CuGe2N3 in Cmc21, C substituting for N (C_N) by r2SCAN, against HSE06's band edges → dopant acceptor ionization energy EA − EV 1.38 eV, depth of the defect's deepest level from the nearer band edge 0.12 eV
NbTl2NaO4 in Pmn21, N substituting for O (N_O) by r2SCAN+rVV10, against HSE06's band edges (remark: relaxed again to a b axis 10% shorter than its try's) → dopant acceptor ionization energy EA − EV 1.22 eV, depth of the defect's deepest level from the nearer band edge 1.22 eV
Cd3Cs2TeS3 in Pna21, Na substituting for Cd (Na_Cd) by r2SCAN+rVV10, against HSE06's band edges → dopant acceptor ionization energy EA − EV 0.82 eV, depth of the defect's deepest level from the nearer band edge 0.82 eV
SnPbP4N8 in Pc, Si substituting for P (Si_P) by r2SCAN+rVV10, against HSE06's band edges → dopant acceptor ionization energy EA − EV 0.44 eV, depth of the defect's deepest level from the nearer band edge 0.44 eV